Simulation summary

InAlO3 (R3c), -3% biaxial strain in the (10-10) plane by DFT-r2SCAN -> lowest optical phonon at the zone centre (negative if imaginary) 145.3 cm⁻¹, mean electronic relative permittivity 3.857, long-wavelength refractive index (mean over directions) 1.964